{"formula": "initially clean Ge(100)-p(2×2) with buckled dimers after adsorption of 6.3 N atoms per nm²", "case": "1.28 nm² slab cell", "xc": "rev-vdW-DF2//r²SCAN+rVV10", "remark": "a rebuilt layer, which a real surface needn't reach; r2SCAN+rVV10 missed its lab check on level shifts", "change in vacuum level on surface modification, aligned to the potential in the slab interior [eV]": 0.11}
{"formula": "octafluorocyclobutane adsorbed on bare Cu(100)", "case": "coverage 0.99 per nm², intact", "xc": "vdW-DF2", "remark": "the same calculation in r2SCAN+rVV10 missed its lab check", "adsorbate binding energy Eb (more negative = stronger binding) [eV]": -0.30}
{"formula": "gaseous GaMe2(OMe)", "case": "name: methoxodimethylgallium", "xc": "binary-encounter-Bethe (BEB) theory on Hartree-Fock orbitals with an ωB97M-V threshold", "remark": "this method missed its lab check", "maximum total electron-impact ionization cross section [Å²]": 13.2}
{"formula": "W_Hf near the a-HfO2/a-InGaZn4O7 interface", "case": "0.6 Å from interface 1 in a-HfO2, coordinated by 5 O", "xc": "HSE06", "remark": "one site in one model; one charge is only metastable; this method missed its lab check; includes rebonding", "vertical transition level relative to the a-InGaZn4O7 valence band maximum, q = +1 → +2 [eV]": 1.77, "relaxation energy after the vertical transition from charge +1 to +2 [eV]": 1.15, "configuration-coordinate difference ΔQ between the +2 and +1 charge states [amu^½ Å]": 5.7}
{"formula": "diffusive transport of nitrogen along the Σ3[1-10](111) symmetric tilt GB in tungsten (bcc)", "xc": "RPBE", "remark": "the same calculation in r2SCAN missed its lab check", "E_segr vs the solute in its ground-state site in bulk W (<0 = bound) [eV]": -2.96}
{"formula": "HfO2(001) (monoclinic, clean surface)", "case": "surface O atom (bonded to 2 Hf, and to Zn of the adsorbate; level with the adsorbate-free surface's top heavy atom; one of 2 alike) beside intact adsorbed ZnEt2, θ = 0.95 nm⁻²", "xc": "PBEsol ΔSCF on r²SCAN+rVV10 geometries", "remark": "its lab check passed, but had no case like this; the surface is metastable, as it has a lower form", "binding energy Eb of the oxygen 1s level with respect to the vacuum level of the surface without adsorbates (calibrated to one measured line) [eV]": 535.51, "O 1s binding energy shift relative to the substrate peak [eV]": -0.67}
{"formula": "reaction Al(dmap)I2* → AlI2* + dmap* on Al-terminated NiAl(100)", "case": "dmap: 1-dimethylamino-2-propoxide", "xc": "r²SCAN+rVV10//rev-vdW-DF2", "remark": "this method puts whole depositions too far uphill; an adsorbate has partly split", "reaction energy with each species adsorbed separately [eV]": 0.20}
{"formula": "reaction [TiO(H2O)5]²⁺ + C10H16N2O8 ⇌ [Ti(C10H14N2O8)(H2O)2]²⁺ + 4 H2O in aqueous solution", "case": "ligand, in any protonation state: ethylenediaminetetraacetate", "xc": "PBE0-D3(BJ)/SMD//B3LYP-D4 with 12 explicit outer waters", "remark": "not checked against measurements, and ωB97M-V/SMD's mean absolute error on binding constants is 2.5 log units; a species often fell apart among outer waters", "log10(Keq) at T = 25 °C": 6.1}
{"formula": "amorphous In-Zn-O with In:Zn = 1:3", "case": "O atom (bonded to 4 Zn; 3.00 Å from the defect) at interstitial H (charge +1; as a hydroxyl; nearest metals Zn at 2.2 Å, Zn at 2.3 Å, Zn at 2.5 Å, Zn at 2.7 Å and Zn at 2.7 Å)", "xc": "LAK on r²SCAN geometries", "remark": "such values missed their lab check; a learned potential made the glass", "C_Q(¹⁷O) [MHz]": -1.21}
{"formula": "(0001)-oriented α-Al2O3 with its surface hydroxylated to 15.3 bridging OH per nm²", "case": "C atom (in a molecule with no bond to the surface; bonded to 2 H and 2 C; one of 2 alike) of intact adsorbed (benzene)(1,3-cyclohexadiene)ruthenium, θ = 0.73 nm⁻²", "xc": "HSE06 ΔSCF on r²SCAN+rVV10 geometries", "remark": "its lab check passed, but had no case like this", "binding energy Eb of the carbon 1s level with respect to the vacuum level of the surface without adsorbates (calibrated to one measured line) [eV]": 289.00}
{"formula": "Na/Al co-doped zinc-blende ZnO (4.17% Na and 4.17% Al, as fractions of cation sites)", "case": "σ = 0, single SQS configuration, Zn44Na2Al2O48", "xc": "r²SCAN", "remark": "not checked against measurements", "a-axis length [Å]": 4.558}
{"formula": "pristine Mo(110)", "case": "ordered monolayer of the alcohol C8H18O (R-OH → RO* + ½ H2, R = octyl), 1-molecule cell, 4.77 molecules/nm²", "xc": "rev-vdW-DF2", "remark": "this kind of calculation missed its lab check; such changes were mostly too negative", "work function change upon coating [eV]": -2.10}
{"formula": "second intermediate in the aqueous cleavage of the Si-Si bond of SiF3-Si(SiH3)(GeH3)2 (a cluster model of SiGe) by HF", "case": "3 further explicit waters, etchant at 1 mol/L, associative path; at this point: with the bond broken and a new group on the center", "xc": "ωB97M-V/SMD//B3LYP-D4", "central Si atomic charge (IAO) [e]": 2.17, "IAO-derived partial atomic charge on the Si being displaced [e]": -0.39}
{"formula": "Al(CH3)2(a) + NiCl2(a) → Al(CH3)2Cl(a) + NiCl(a) on a Ni(111) surface", "xc": "RPBE//rev-vdW-DF2", "remark": "only an estimate, as no saddle converged", "energy barrier measured from the isolated adsorbed reactants [eV]": 0.51}
{"formula": "NiCl2(10-14) plus one NiCl2 unit", "case": "reaction Ni(THF)2* + 2 Cl* → NiCl2(THF)2(g) at the added Ni atom (originally bonded to 4 Cl), 1.44 nm² slab cell", "xc": "RPBE//r²SCAN+rVV10", "remark": "not checked against measurements", "E_des of the etch product [eV]": 0.29}
{"formula": "monoclinic zirconium oxide", "sg": "P2_1/c", "case": "F–F complex (FO–FO), charge +1, spin 1/2, on the O site with 3 Zr at a mean 2.09 Å and the O site with 3 Zr at a mean 2.09 Å, about C1 symmetry, nucleus: Zr with 7 O at 2.07 to 2.30 Å, 3.33 Å from the atom with the most spin", "xc": "PBEsol on HSE06 geometries", "net unpaired spin inside the atomic Voronoi polyhedron [electrons]": 0.058}
{"formula": "the aqueous cleavage of the Ge-Ge bond of Ge(GeH3)(OH)2-GeH3 (a cluster model of germanium) by OH⁻", "case": "no further explicit waters, etchant at 1 mol/L, associative path", "xc": "r²SCAN-D4/SMD//B3LYP-D4", "remark": "this method missed its lab check; with so few waters the separated reactants lie too high, so the etchant seems too reactive", "Gibbs free energy change from the separated reactants to the product complex at 25 °C [kJ/mol]": -36.6}
{"formula": "gaseous TeH(OEt)", "case": "name: ethoxohydridotellurium", "xc": "G0W0@ωB97X-D3(BJ)//ωB97X-D3(BJ)", "ionization energy of occupied level 1, counted from the highest, degenerate levels grouped [eV]": 8.4}
{"formula": "clean (110) surface of InAs", "case": "Hf atom (in Cl3Hf; bonded to 3 Cl, and to As of the surface) of the adsorbed product of the step HfCl4 → HfCl3* + Cl*, θ = 0.64 nm⁻²", "xc": "HSE06 ΔSCF on r²SCAN+rVV10 geometries", "remark": "not checked against measurements; the product may have lower forms; less sure, as electrons probably drifted into a level that the hole pulls down; less sure for a transition metal in a compound", "ΔBE(Hf 4f7/2) vs. gas-phase HfCl4 (reference Hf bonded to 4 Cl) [eV]": -2.34}
{"formula": "the gas-phase protolysis Ta(CH3)3Cl2 + HI → Ta(CH3)3ClI + HCl", "xc": "r²SCAN-D4//ωB97X-D3(BJ)", "remark": "the same calculation in ωB97M-V missed its lab check on transition metals' reaction enthalpies", "ΔrH(298 K) [kJ/mol]": 26.9}
{"formula": "gas-phase dissociative electron attachment e⁻ + S(NEt2)2 → S(NEt2)⁻ + NEt2", "xc": "r²SCAN-D4//ωB97X-D3(BJ)", "remark": "not checked against measurements", "Eth (thermochemical, 0 K) [eV]": 0.54}
{"formula": "free-standing defect-free H-phase MoS2 monolayer with one Ta adatom, at 4% biaxial tensile strain", "xc": "rev-vdW-DF2 on r²SCAN+rVV10 geometries", "remark": "the same calculation in r2SCAN+rVV10 missed its lab check; the highest hop lies on one face, not in the crossing", "transition-state energy relative to the isolated atom, for passage through the sheet [eV]": -2.51}
{"formula": "gaseous Si(iPr)Cl3", "case": "name: trichloro(isopropyl)silane", "xc": "G0W0@ωB97X-D3(BJ)//ωB97X-D3(BJ)", "ionization energy of occupied level 1, counted from the highest, degenerate levels grouped [eV]": 11.1, "ionization energy of occupied level 2, counted from the highest, degenerate levels grouped [eV]": 11.7, "ionization energy of occupied level 3, counted from the highest, degenerate levels grouped [eV]": 12.1, "ionization energy of occupied level 4, counted from the highest, degenerate levels grouped [eV]": 12.7, "ionization energy of occupied level 5, counted from the highest, degenerate levels grouped [eV]": 12.7, "ionization energy of occupied level 6, counted from the highest, degenerate levels grouped [eV]": 12.8}
{"formula": "adsorbed Ru monomer at a type-B step (triangular microfacet) on Pd(111)", "xc": "transition-state theory on r²SCAN+rVV10 with PBEsol's prefactor", "remark": "this method missed its lab check on barriers; the adatom is metastable, as it's lower once it enters or rearranges the surface; the slab's magnetism may be an artefact", "hopping rate per path for step descent at 25 °C [s⁻¹]": 33, "hopping rate per path for step descent at 100 °C [s⁻¹]": 5000, "hopping rate per path for step descent at 250 °C [s⁻¹]": 1.5e+06, "hopping rate per path for step descent at 400 °C [s⁻¹]": 3.6e+07}
{"formula": "WSi2", "sg": "I4/mmm", "case": "N trapped at a vacancy of Si, N next to 1 Si and 4 W, including the vacancy's formation, N taken from NH3 with release of H2, removed Si referred to the pure element", "xc": "r²SCAN", "remark": "not checked against measurements; vacancy energies converge slowly with the cell's size in this crystal", "dissolution energy neglecting zero-point vibrations [eV]": 4.33, "dissolution energy including zero-point vibrational energy [eV]": 3.90}
{"formula": "cubic zinc(II) sulfide", "case": "N at the S position (NS), charge -1, atom: Zn with 1 N at 1.95 Å and 3 S at 2.42 Å, 2.0 Å from the defect", "xc": "HSE06 ΔSCF on r²SCAN geometries", "remark": "such values missed their lab check, which had only other elements", "binding-energy shift of the Zn 2p photoemission peak from its position in the defect-free material [eV]": -0.89}
{"formula": "6-atom rhenium nucleus on the surface of monolayer WS2", "case": "minimum-energy configuration found, non-reacted with the surface", "xc": "HSE06+D3(BJ)//r²SCAN+rVV10", "remark": "the same calculation in r2SCAN+rVV10 missed its lab check; rests on an intact structure that is metastable against reacting with the surface", "energy required to break up into separate 4- and 2-atom clusters on the surface [eV]": 5.25}
{"formula": "a-InGaZnO4 obtained at a quenching rate of 3 K ps⁻¹", "case": "O atom (of those within 4 Å) whose 1s level changes most at an O vacancy holding one H (charge +1)", "xc": "LAK ΔSCF on r²SCAN geometries", "remark": "not checked against measurements; a learned potential made the glass; without the cell's charged background, about 0.2 eV higher per unit of positive charge; some sites include a lasting rearrangement of the glass", "average O 1s binding energy shift of 24 sites with respect to the O average in the defect-free film [eV]": -0.04, "lowest of 24 site-resolved oxygen 1s binding-energy shifts, with the oxygen mean in the defect-free film taken as zero [eV]": -1.21, "maximum ΔEB(O 1s) over 24 sites, referenced to the mean for O in the defect-free film [eV]": 0.92, "mean core-level binding-energy shift ΔEB of O 1s (4 sites bonded to 1 In and 2 Ga, zero at the O average of the defect-free film) [eV]": 0.37, "avg. ΔBE(O 1s) (3 sites bonded to 1 In + 1 Ga + 1 Zn, vs. mean O BE of the defect-free film) [eV]": -0.27}
{"formula": "amorphous HfO2 on monolayer WSe2", "case": "Hf atom (bonded to 7 O at 1.78 to 2.57 Å; 1.8 Å from the defect's centre; 2.4 Å into the amorphous HfO2 from the interface) at an O dangling bond (backed by one Hf) (charge -1; 1.0 Å into the amorphous HfO2 from the interface) in a stack", "xc": "r²SCAN ΔSCF on HSE06+D3(BJ) geometries", "remark": "atoms' shifts narrowly missed their lab check; one small model of the interface; the frozen core made Hf's shifts 21% too large in test molecules", "ΔBE(Hf 4f) vs. the interior mean of defect-free amorphous HfO2 [eV]": -1.47}
{"formula": "reaction Al(C2H5)2(dmap)* → Al(C2H5)2* + dmap* on Al/Cu-terminated η2-CuAl(001) (axes b < c < a)", "case": "dmap: 1-dimethylamino-2-propoxide", "xc": "rev-vdW-DF2", "remark": "this method missed its lab check; no saddle was found on the path", "energy barrier of the proposed pathway from the adsorbed reactant [eV]": 0.89, "E_max(proposed path) − E(gas-phase reactant) [eV]": -1.23}
{"formula": "sulfur vacancy with added NH near the interface of amorphous HfO2 on monolayer MoS2", "case": "located in the single layer of MoS2, 1.5 Å off interface #1", "xc": "HSE06+D3(BJ)", "remark": "one site in one model; the passivant doesn't stay bonded at the defect; this method missed its lab check", "one third of the trace of the 14N hyperfine tensor A, atom with the most spin, charge state +1 [MHz]": 25.4}
{"formula": "amorphous Ga-Zn oxide (Ga:Zn = 1:1)", "case": "O atom (neighbours Zn at 1.89 Å (which has 4 O), Zn at 1.91 Å (4 O), Zn at 2.01 Å (4 O), Zn at 2.03 Å (4 O)), defect-free, quenched sample 3, 1 eV broadening, energy scale calibrated to ZnO's measured peak", "xc": "LAK with a full core hole on r²SCAN geometries", "remark": "not checked against measurements; a learned potential made the glass", "O K-edge XANES peak height (absolute cross section, peak 1 of 2) [Mb]": 0.71, "O K-edge XANES peak height (absolute cross section, 2nd of 2 peaks) [Mb]": 1.08}